Computed values

| Formula | Case | Method | Remark | Stable charge with the Fermi level at the VBM of β-Ga2O3 [e] | Stable charge with the Fermi level at the CBM of β-Ga2O3 [e] |
|---|---|---|---|---|---|
| an O vacancy with added H near the interface of amorphous Al2O3 on β-Ga2O3(-201) | 1.1 Å into the amorphous Al2O3 from interface 1 | DFT-r2SCAN | one site in one model; shallow levels aren't counted; the passivant doesn't stay bonded at the defect; a nearby site is lower; a lower state of another sort isn't counted | 3 | 1 |